DFT (PBEsol) run on In2Si2S3O3 in #1, +1% [001] uniaxial strain finished: strain energy E_s = 0.449 meV/atom, uniaxial stress (+ tensile, − compressive) = 0.845 GPa
r2SCAN meta-GGA run on Ba2Pd2Si3Ge3 in C2 finished: B_0 = 80 GPa
r2SCAN+D3(BJ) run on TaWV2S8 in #25, +2.4% biaxial (010) strain at constant perpendicular cell length finished: lowest optical-branch frequency at the BZ center (negative for an imaginary mode) = 24.69 1/cm
HSE06 hybrid DFT run on CrAl in Cmcm (remark: doubtful: it relaxed to a cell whose proportions differ from the given one's by over 8%) finished: density of states within about 0.2 eV of the Fermi energy = 0.395 states/eV per atom, spin polarization P close to the Fermi level = 4.07 %, maximum local spin moment = 3.923 Bohr magnetons
r2SCAN meta-GGA run on ZrTi2N3 in #155 finished: atomic volume = 10.4 A^3/atom
r2SCAN+SOC run on Ti4CuZn in #123 finished: calculated bandgap energy = 0.00 eV
SCAN run on TaSi in #187, lattice parameters set to TaAs values finished: density of states within about 0.2 eV of the Fermi energy = 1.046 states/eV per atom, average electron speed at the Fermi level = 2.940 10⁵ m/s
HSE06 hybrid DFT run on Ga5AlN4Sb2 in #156 (remark: doubtful) finished: density of states within about 0.4 eV of the Fermi energy = 0.166 states/eV per atom
N12 run on In3GaAl2Sb6 in #25 finished: atomic volume = 31.6 A^3/atom
DFT (PBEsol) run on Pt4GeSi in #123 finished: B_0 = 213 GPa
HSE06 hybrid DFT run on SnPbSi2O8 in #35 finished: formation energy from the elements = -1.83 eV/atom
DFT (PBEsol) run on Si4Ge3Sn in P3m1 finished: lowest optical-branch frequency at the BZ center (negative for an imaginary mode) = 48.10 1/cm
MACE-MPA-0 (machine-learned potential) run on NbCr2 in #227, lattice parameters set to VCr2 values (remark: without LO-TO splitting) finished: highest-frequency Γ mode without LO–TO splitting = 405 1/cm
MACE-MPA-0 (machine-learned potential) run on Mg2STe in #166 finished: atomic volume = 22.1 A^3/atom
AK13 run on TiIrZnAl in #216 (remark: doubtful) finished: orientationally averaged electronic relative permittivity ε_r,∞ = 26.07, long-wavelength refractive index n_∞ averaged over polarisation directions = 5.106
DFT (PBEsol) run on perovskite KZnF3, +1.5% biaxial strain parallel to (001) finished: lowest optical-branch frequency at the BZ center (negative for an imaginary mode) = 111.3 1/cm